Calculations on LuHfZr₂N₄ (P2/m) with hybrid DFT (HSE06) yield a lowest Γ-point phonon frequency excluding acoustic modes (imaginary reported as negative) of 123.0 cm⁻¹.
Calculations on Cd₄Ag₅ (I4/mmm) with SevenNet-0 (machine-learned potential) yield a lowest Γ-point phonon frequency excluding acoustic modes (imaginary reported as negative) of 58.95 cm⁻¹.
With DFT (PBEsol), we obtain for CrRu₂Rh₆ (C2/m) a lowest Γ-point phonon frequency excluding acoustic modes (imaginary reported as negative) of 123.8 cm⁻¹.
With DFT (PBEsol), we obtain for Ag₈Co (I4/mmm) (remark: not the ground state) a lowest Γ-point phonon frequency excluding acoustic modes (imaginary reported as negative) of 87.32 cm⁻¹.